Task: estimate the HISS result for MgMnBi$_2$S$_4$Br$_2$ (100) (C2/m) (12.5 Å film) (remark: not the ground state; doubtful: it includes the strain energy of another functional's geometry).
Answer: surface energy 0.35 J/m2

Q: What does DFT (PBEsol) give for the (010) surface of CuP4 (P21/c) (7.3 Å film)?
A: The surface energy is 0.68 J/m2.

Q: What does PET-MAD-S 1.6 (machine-learned potential) give for the (11-20) surface of Mg4PtPdGe2 (P-6m2) (10.9 Å film)?
A: The surface energy is 1.00 J/m2.

Task: estimate the DFT (PBEsol) result for the (001) surface of Rh2Ni3 (Immm) (19.2 Å film).
Answer: surface energy 2.55 J/m2

Q: What does DFT (PBEsol) give for BaCaNi$_4$Ge$_2$ (11$\bar{2}$0) (P$\bar{6}$m2) (8.1 Å film)?
A: The surface energy is 1.26 J/m2.

Task: estimate the r²SCAN+SOC result for the (101) surface of NbRu3Ge2 (P4/mmm) (11.4 Å film).
Answer: surface energy 2.01 J/m2

Task: estimate the HSE12s result for zinc-blende InP (110) (F$\bar{4}$3m) (10.4 Å film) (remark: doubtful: it includes the strain energy of another functional's geometry).
Answer: surface energy 0.71 J/m2
As measured, it has a surface energy of 0.86 J/m² ((110) face, fracture surface energy).

Q: What does SCAN give for Fr$_2$AsOF$_5$ (100) (I4mm) (12.7 Å film) (remark: doubtful: it includes the strain energy of another functional's geometry)?
A: The surface energy is 0.15 J/m2.

Q: What does DFT (PBEsol) give for Hf$_6$PtP$_2$ (10$\bar{1}$0) (P$\bar{6}$2m) (12.7 Å film)?
A: The surface energy is 1.84 J/m2.

Q: What does DFT (PBEsol) give for MgGa$_2$SiN$_4$ (100) (I$\bar{4}$2m) (6.8 Å film)?
A: The surface energy is 3.31 J/m2.

Task: estimate the SCAN+rVV10 result for the (11-20) surface of Ga4AlN2P3 (R3m) (7.2 Å film) (remark: doubtful: it includes the strain energy of another functional's geometry).
Answer: surface energy 0.71 J/m2

Task: estimate the DFT (PBEsol) result for Y$_2$ZnAl (110) (Fm$\bar{3}$m) (12.6 Å film).
Answer: surface energy 1.27 J/m2